vdW-DF-cx gives the F3InTl(110) surface (space group C2/m, monoclinic) (film 4.2 angstroms in thickness) (remark: doubtful: it includes the strain energy of another functional's geometry) a surface energy γ of 0.32 J m⁻².